LuAl$_3$O$_6$ in R3, lattice fixed to that of GaAl$_3$O$_6$ by r2SCAN -> effective mass of electrons 0.49 m_0
SrSnMoO6 in P312 by PBE -> effective mass of electrons 0.79 m_0